With r2SCAN+rVV10, we obtain for adsorbed CO2 on clean GaN(10-10) (undissociated, 1.01 molecules/nm²) a net Bader charge of the adsorbate of -0.41 e and a change in vacuum level on adsorption of 0.61 eV.
Calculations on a vacancy–H defect pair (V_La–H_i) in rhombohedral LaAlO3 (R-3c, rhombohedral) (charge state -2, C2 symmetry) with RPBE at r2SCAN's lattice yield a bond length r(H–O) in the defect centre of 0.974 Å.